crystal & symmetry & theory & B$_{0}$ [GPa] \\
\hline
S$_{2}$Se$_{3}$TeZn$_{6}$ & P3m1, #156 & DFT-PBEsol & 66 \\
NiSi$_{4}$V & R-3m, #166 & PET-OMat-S (machine-learned potential) & 132 \\